formula & symmetry & system & theory & remark & vertical emission energy if radiative (hole capture at charge +2) [eV] & vertical photoionization energy (hole release from charge +3) [eV] \\
\hline
ordered Hf$_{0.5}$Zr$_{0.5}$O$_2$ & Pc & $\mathrm{C_{O}}$–$\mathrm{H_{i}}$ center, O site, 1 Hf + 2 Zr neighbours at a mean 2.11 Å, net moment 0 μB at charge +3 and 1 μB at charge +2, metastable form at charge +2 & HISS & it has rearranged away from the named sites; one charge is never the lowest (negative U); the host also self-traps holes; such values missed their lab check & 0.75 & 6.14 \\